NO adlayer on Al-terminated tetragonal D0₂₃ ZrAl3(110), supercell area of 1.47 nm² by RPBE//rev-vdW-DF2 (remark: not checked against measurements; the surface itself rearranges) → average chemisorption or physisorption energy per adsorbate at 8.2 per nm², negative if bound -1.69 eV
gas-phase reaction Al(C2H5)3 + PH3 → Al(C2H5)2(PH2) + C2H6 by ωB97X-D3(BJ) → new Al–P bond length in the first product 2.32 Å, MBO of the newly formed Al–P bond in product 1 1.07, first product's Hirshfeld charge on aluminum 0.51 e, new H–C bond length in the second product 1.10 Å, Mayer bond order of the new H-C bond in the second product 0.98